First-principles data

crystal & space group & case & functional & remark & result & measured \\
\hline
Mn$_2$TiS$_4$ & C2/m, No. 12 & (0 1 0) surface plane, 8.2 Å film & BEEF-vdW & - & electronic DOS in a window of about ±0.2 eV centered on the Fermi energy 0.592 states/eV per atom; spin polarization near the Fermi level 2.92 %; largest atomic spin magnetic moment 3.373 μ_B & - \\
Zr$_3$C & - & (11$\bar{2}$0)-oriented slab, about 8 Å thick, with Ti for the outermost Zr & r2SCAN & - & electronic DOS in a window of about ±0.2 eV centered on the Fermi energy 1.071 states/eV per atom & - \\
La2AgGa2 & P4/mbm & (100) surface, 14.2 Å film & r2SCAN+D3(BJ) & - & electronic DOS in a window of about ±0.2 eV centered on the Fermi energy 0.958 states/eV per atom & - \\
La$_2$Al$_2$Ge & Cmcm, No. 63 & - & r2SCAN+SOC & - & electronic DOS in a window of about ±0.2 eV centered on the Fermi energy 0.702 states/eV per atom & - \\
NiAu$_4$Ag & P4/mmm, No. 123 & (1 0 1) surface plane, 11.1 Å film & LDA & - & electronic DOS in a window of about ±0.2 eV centered on the Fermi energy 0.738 states/eV per atom & - \\
YScAs & P4/nmm, No. 129 & - & optB86b-vdW & - & electronic DOS in a window of about ±0.2 eV centered on the Fermi energy 0.795 states/eV per atom & - \\
YFeSi & P4/nmm & - & PBEsol+SOC & - & electronic DOS in a window of about ±0.2 eV centered on the Fermi energy 0.963 states/eV per atom & - \\
Fe2Co & - & (001) film, about 12 Å thick ({110} on the underlying cubic axes) & PBEsol & - & electronic DOS in a window of about ±0.2 eV centered on the Fermi energy 0.873 states/eV per atom; spin polarization near the Fermi level -48.05 %; largest atomic spin magnetic moment 2.631 μ_B & - \\
NbRh3 & Pm-3m & (111) surface, 6.7 Å film & LDA & - & electronic DOS in a window of about ±0.2 eV centered on the Fermi energy 1.071 states/eV per atom & - \\
CaPtSi & P213 & (001) surface, 12.6 Å film & HSE06 & - & electronic DOS in a window of about ±0.2 eV centered on the Fermi energy 0.365 states/eV per atom & - \\
In5AsSb4 & R-3m & (11-20) surface, 6.3 Å film & PBEsol & doubtful & electronic DOS in a window of about ±0.2 eV centered on the Fermi energy 0.408 states/eV per atom & - \\
Au5Sn2Sb2 & C2/m & - & r2SCAN & - & electronic DOS in a window of about ±0.2 eV centered on the Fermi energy 0.365 states/eV per atom; Voigt–Reuss–Hill shear modulus 12.24 GPa; VRH Young's modulus 34.86 GPa; Poisson's ratio (Hill) 0.423; polycrystalline longitudinal elastic wave velocity v$_l$ 2.865 km/s; isotropic aggregate V$_S$ 1.044 km/s & - \\
Sc$_3$AsTe & P2$_1$/m, No. 11 & (0 1 0) surface plane, 5.9 Å film & HSE06 & - & electronic DOS in a window of about ±0.2 eV centered on the Fermi energy 0.574 states/eV per atom & - \\
V2WFe & Fm-3m & (110) surface, 8.3 Å film & PBEsol & doubtful & electronic DOS in a window of about ±0.2 eV centered on the Fermi energy 0.924 states/eV per atom & - \\
IrRh$_3$Cu$_3$ & P6$_3$/m, No. 176 & (0001) surface plane, 6.5 Å film & vdW-DF3-opt2 & - & electronic DOS in a window of about ±0.2 eV centered on the Fermi energy 1.237 states/eV per atom & - \\
Mg5Au3 & I4/mcm & (101) surface, 11.9 Å film & TASK & - & electronic DOS in a window of about ±0.2 eV centered on the Fermi energy 0.294 states/eV per atom & - \\
CaLa$_2$Ru & C2/m, No. 12 & - & HSE12 & - & electronic DOS in a window of about ±0.2 eV centered on the Fermi energy 0.526 states/eV per atom & - \\
ScRhPtIn & - & (100)-oriented slab, about 11 Å thick, with Sn for the outermost In & r2SCAN & doubtful & electronic DOS in a window of about ±0.2 eV centered on the Fermi energy 0.433 states/eV per atom & - \\
CoPt & R3m, No. 160 & - & r2SCAN+rVV10 & - & electronic DOS in a window of about ±0.2 eV centered on the Fermi energy 0.875 states/eV per atom; spin polarization near the Fermi level -52.00 %; largest atomic spin magnetic moment 2.137 μ_B & CoPt (CuAuI type, P4/mmm): ordered moment = 1.6 μB (for Co, atomically ordered) \\
CaAuAs & P-6m2 & (11-20) surface, 6.5 Å film & PBEsol & doubtful: the k-mesh, or the interpolation on it, may be too coarse & electronic DOS in a window of about ±0.2 eV centered on the Fermi energy 0.292 states/eV per atom & - \\
KRhF$_6$ & R$\bar{3}$m, No. 166 & (11$\bar{2}$0) surface plane, 11.3 Å film & BLYP & - & electronic DOS in a window of about ±0.2 eV centered on the Fermi energy 0.842 states/eV per atom; spin polarization near the Fermi level -99.99 %; largest atomic spin magnetic moment 1.136 μ_B & - \\
Zr$_2$Ti$_2$VN$_5$ & I4mm, No. 107 & (1 1 0) surface plane, 8.7 Å film & r2SCAN & - & electronic DOS in a window of about ±0.2 eV centered on the Fermi energy 0.380 states/eV per atom & - \\
ordered NbW$_{0.8}$Mo$_{0.2}$ & P4/mmm, No. 123 & (1 0 1) surface plane, 9.4 Å film & PBEsol & - & electronic DOS in a window of about ±0.2 eV centered on the Fermi energy 0.920 states/eV per atom & - \\
TiNiSb & F$\bar{4}$3m, No. 216 & - & r2SCAN & - & electronic DOS in a window of about ±0.2 eV centered on the Fermi energy 1.011 states/eV per atom; average band velocity magnitude at E$_F$ 2.600 10⁵ m/s & - \\